First-principles data

Compound; Space group; Case; Method; Result
WTe3O12; P-1; -; r2SCAN; "modulus of elasticity in shear 114 GPa; Young's modulus E 248 GPa"
AgCu2SbSe4; I-42m; -; HSE06; computed E_g 0.28 eV
TiGeSb; P4/nmm, tetragonal; (001)-oriented surface; r2SCAN; "adsorption energy E_ads of H at the r2SCAN level -0.09 eV; adsorption energy E_ads of N at the r2SCAN level -0.24 eV; hydrogen adsorption energy minus nitrogen adsorption energy with the r2SCAN meta-GGA functional 0.145 eV"
Rb₄LuBi(IO₃)₁₀; C2, monoclinic; -; r²SCANh; magnetization M 0.00 μB per atom
orthorhombic lanthanum titanium trioxide; -; -; r²SCAN+U; "mass per unit volume 6.18 g cm⁻³; decomposition energy ΔE_d (compound minus competing phases) -69 meV atom⁻¹"
Nd-Ir compound Nd₃Ir; Pnma, orthorhombic; -; r²SCAN+rVV10; "elongation of the crystal's equilibrium form 1.1; degree of flatness of the equilibrium particle shape 1.058; area fraction of the dominant facet family in the Wulff shape 17 %; weighted surface energy γ̄ (Wulff shape) 1.13 J/m^2; energy of formation for a particle 5 nanometres in size -0.221 eV per atom; particle sphericity from the Wulff construction 0.97"
W-Mo-Cr compound W₇Mo₂₄Cr; Fm3̄m, cubic; -; r2SCAN; bulk modulus B_0 281 GPa
BaRh2Zn3; Cmcm; -; r²SCAN+rVV10; magnetization M 0.00 μB per atom